Simulation summary

compound, case, functional, remark, out-of-plane IR intensity per cell [km/mol]
low-cristobalite SiO2(101) (single-silanol coverage: 4.9 nm⁻²), "band of the antisymmetric C-H stretch of CH3 bonded to Al (2 modes per cell) at the reacting site after the step O-SiMe3* + AlMe2(OiPr) → O-AlMe(OiPr)* + SiMe4 (earlier: SiMe3(NMe2) binds at O-H and loses NMe2 as HNMe2), in-plane cell area of 1.6 nm²", rev-vdW-DF2, not checked against measurements; the product may have lower forms, 5.1